Computed values

Calculations on a single Li atom on freestanding monolayer h-BN with a single B vacancy whose 3 rim atoms are exchanged for O with rev-vdW-DF2 on r2SCAN+rVV10 geometries (remark: not checked against measurements) yield a ΔE‡ for passage through the sheet, relative to the landing site of 0.85 eV.
With rev-vdW-DF2 on r2SCAN+rVV10 geometries, we obtain for one Li atom on a perfect, vacancy-free 1T-ZrS2 ML sheet (freestanding) (remark: not checked against measurements; may not be converged) a ΔE‡ for passage through the sheet, relative to the landing site of 3.38 eV.
With RPBE-D3(0) on r2SCAN+rVV10 geometries, we obtain for one Br atom on free-standing monolayer h-BN with a single N vacancy (the relaxed defect's two sides differ, and one is called the upper) (remark: r2SCAN+rVV10 missed the one such barrier measured; the atom probably desorbs more easily than it passes; assumes that the spin changes freely; partly strain, at r2SCAN+rVV10's lattice constant) a barrier to pass through the sheet from where it lands (from above) of 6.88 eV and a barrier to pass through the sheet from where it lands (from below) of 6.88 eV.
Calculations on a lone sodium (Na) atom on free-standing pristine monolayer h-BN, lattice stretched 6% in both in-plane directions with r2SCAN+rVV10 (remark: not checked against measurements) yield a ΔE‡ for passage through the sheet, relative to the landing site of 6.68 eV.
Calculations on Pd/1T-PtSe2 monolayer with one upper-face Se monovacancy (one Pd atom, no substrate) with RPBE on r2SCAN+rVV10 geometries (remark: not checked against measurements) yield a ΔE‡ for downward passage through the sheet, relative to the landing site on the upper face of 3.14 eV and a through-sheet diffusion barrier from below, starting at the landing site of 1.73 eV.
With RPBE on r2SCAN+rVV10 geometries, we obtain for single Pt atom on freestanding 1H-MoSe2 monolayer with an Se divacancy formed by removing the top and bottom Se atoms of one column (remark: not checked against measurements; the top is a crossing of two electronic states; leaving the opening costs more) a ΔE‡ for passage through the sheet, relative to the landing site of 1.70 eV.
Calculations on one Ga adatom on free-standing graphene with an alternating N,O rim-substituted divacancy (4 substituted sites) with rev-vdW-DF2 on r2SCAN+rVV10 geometries (remark: not checked against measurements) yield a ΔE‡ for passage through the sheet, relative to the landing site of 2.14 eV.
Calculations on Ag on free-standing 1L h-BN with a V_B under +4% biaxial strain (tensile) with RPBE on r2SCAN+rVV10 geometries (remark: not checked against measurements; leaving the opening costs more) yield a ΔE‡ for passage through the sheet, relative to the landing site of 1.49 eV.
With HSE06+rVV10 on r2SCAN+rVV10 geometries, we obtain for one Pb atom on free-standing monolayer 1H-WS2 with two neighbouring empty S columns (remark: not checked against measurements) a ΔE‡ for passage through the sheet, relative to the landing site of 3.90 eV.
With rev-vdW-DF2 on r2SCAN+rVV10 geometries, we obtain for 1T-PtSe2 monolayer, free-standing, with adjacent upper-face and lower-face Se vacancies at minimum separation and one Cr atom (remark: not checked against measurements; may not be converged; a trap on the path costs more to leave; leaving the opening costs more) a ΔE‡ for passage through the sheet, relative to the landing site of 0.42 eV.
With r2SCAN+rVV10, we obtain for a lone gold (Au) atom on free-standing pristine monolayer h-BN, lattice stretched 2% in both in-plane directions (remark: not checked against measurements) a ΔE‡ for passage through the sheet, relative to the landing site of 8.00 eV.
Calculations on single Ni atom on suspended graphene with a hexavacancy (one C6 ring missing) whose 6 rim atoms are each saturated with one H with RPBE on r2SCAN+rVV10 geometries (remark: not checked against measurements) yield a ΔE‡ for passage through the sheet, relative to the landing site of 0.94 eV.
Calculations on one Ir atom on free-standing monolayer 1H-MoS2 with Nb in place of one Mo with HSE06+rVV10 on r2SCAN+rVV10 geometries (remark: not checked against measurements; assumes that the spin changes freely) yield a ΔE‡ for passage through the sheet, relative to the landing site of 2.82 eV.
With HSE06+rVV10 on r2SCAN+rVV10 geometries, we obtain for single Ag adatom on suspended monolayer 1H (trigonal prismatic) MoS2 with one Mo site occupied by Re (remark: not checked against measurements) a ΔE‡ for passage through the sheet, relative to the landing site of 4.96 eV.
With rev-vdW-DF2 on r2SCAN+rVV10 geometries, we obtain for one aluminum atom on free-standing monolayer 1H-MoTe2 with oxygen in place of one tellurium of the upper face (remark: not checked against measurements) a ΔE‡ for downward passage through the sheet, relative to the landing site on the upper face of 2.59 eV and a through-sheet diffusion barrier from below, starting at the landing site of 1.53 eV.
With rev-vdW-DF2 on r2SCAN+rVV10 geometries, we obtain for single Ta atom on freestanding 1H-MoS2 monolayer with an S divacancy formed by removing the top and bottom S atoms of one column (remark: not checked against measurements) a ΔE‡ for passage through the sheet, relative to the landing site of 3.60 eV.
With r2SCAN+rVV10, we obtain for single potassium adatom on suspended monolayer GaS without defects (remark: not checked against measurements) a ΔE‡ for passage through the sheet, relative to the landing site of 4.12 eV.
With RPBE on r2SCAN+rVV10 geometries, we obtain for one Al atom on a perfect, vacancy-free 1T-PtS2 ML sheet (freestanding) (remark: not checked against measurements; a trap on the path costs more to leave) a ΔE‡ for passage through the sheet, relative to the landing site of 0.09 eV.
With HSE06+rVV10 on r2SCAN+rVV10 geometries, we obtain for single Cu adatom on suspended monolayer 1H (trigonal prismatic) MoS2 with one Mo site occupied by Re (remark: not checked against measurements; assumes that the spin changes freely) a ΔE‡ for passage through the sheet, relative to the landing site of 3.42 eV.
Calculations on one Cr atom on free-standing monolayer 1H-WS2 with a vacancy of one W and three of its S neighbours (cut from the upper face) with r2SCAN+rVV10 (remark: not checked against measurements; leaving the opening costs more) yield a ΔE‡ for downward passage through the sheet, relative to the landing site on the upper face of 0.18 eV and a through-sheet diffusion barrier from below, starting at the landing site of 0.06 eV.
Calculations on one Ru atom on free-standing pristine monolayer 1H-MoS2, at 4% biaxial tension with r2SCAN+rVV10 (remark: not checked against measurements; assumes that the spin changes freely) yield a ΔE‡ for passage through the sheet, relative to the landing site of 1.17 eV and an energy barrier for passing through the monolayer from its lowest-energy site of 1.27 eV.
With RPBE on r2SCAN+rVV10 geometries, we obtain for single Nb atom on defective monolayer h-BN (divacancy, free-standing) (remark: not checked against measurements; leaving the opening costs more) a ΔE‡ for passage through the sheet, relative to the landing site of 1.10 eV.
Calculations on a single Ir atom on freestanding monolayer h-BN with a single B vacancy whose 3 rim atoms are exchanged for O with rev-vdW-DF2 on r2SCAN+rVV10 geometries (remark: not checked against measurements) yield a ΔE‡ for passage through the sheet, relative to the landing site of 1.82 eV.
With r2SCAN+rVV10, we obtain for one copper atom on an unsupported 1H-phase WSe2 monolayer with one selenium vacancy on the upper side (remark: not checked against measurements; the path crosses beside the opening) a ΔE‡ for downward passage through the sheet, relative to the landing site on the upper face of 3.59 eV and a through-sheet diffusion barrier from below, starting at the landing site of 1.94 eV.
With RPBE on r2SCAN+rVV10 geometries, we obtain for one Al atom on free-standing monolayer 1H-MoSe2 with two neighbouring empty Se columns (remark: not checked against measurements; a trap on the path costs more to leave; leaving the opening costs more; this method shows no barrier at that structure) a ΔE‡ for passage through the sheet, relative to the landing site of -0.03 eV.
With rev-vdW-DF2 on r2SCAN+rVV10 geometries, we obtain for 1T-HfS2 monolayer, free-standing, with adjacent upper-face and lower-face S vacancies at minimum separation and one Zn atom (remark: not checked against measurements) a ΔE‡ for passage through the sheet, relative to the landing site of 0.82 eV.
With RPBE on r2SCAN+rVV10 geometries, we obtain for one Ag atom on free-standing monolayer 1H-WSe2 with one Se vacancy in the upper face (remark: not checked against measurements) a ΔE‡ for downward passage through the sheet, relative to the landing site on the upper face of 5.46 eV and a through-sheet diffusion barrier from below, starting at the landing site of 4.27 eV.
Calculations on one Cr atom on free-standing monolayer 1H-WSe2 with two Se vacancies, one in each face and as close as they can be with RPBE on r2SCAN+rVV10 geometries (remark: not checked against measurements; the top is a crossing of two electronic states; assumes that the spin changes freely) yield a ΔE‡ for passage through the sheet, relative to the landing site of 2.06 eV.
With HSE06+rVV10 on r2SCAN+rVV10 geometries, we obtain for one Fe atom on a perfect, vacancy-free 1T-HfSe2 ML sheet (freestanding) (remark: not checked against measurements) a ΔE‡ for passage through the sheet, relative to the landing site of 2.41 eV.
With rev-vdW-DF2, we obtain for one Fe atom on defect-free freestanding single-layer 1H-TaS2 (remark: not checked against measurements; assumes that the spin changes freely) a ΔE‡ for passage through the sheet, relative to the landing site of 2.34 eV.
With HSE06+rVV10 on r2SCAN+rVV10 geometries, we obtain for one tin atom on an unsupported 1H-phase WSe2 monolayer with one selenium vacancy on the upper side (remark: not checked against measurements; assumes that the spin changes freely) a ΔE‡ for downward passage through the sheet, relative to the landing site on the upper face of 6.39 eV and a through-sheet diffusion barrier from below, starting at the landing site of 3.81 eV.
Calculations on one Al atom on free-standing monolayer 1T-HfS2 with one S vacancy in the upper face with HSE06+rVV10 on r2SCAN+rVV10 geometries (remark: not checked against measurements) yield a ΔE‡ for downward passage through the sheet, relative to the landing site on the upper face of 2.34 eV and a through-sheet diffusion barrier from below, starting at the landing site of 1.73 eV.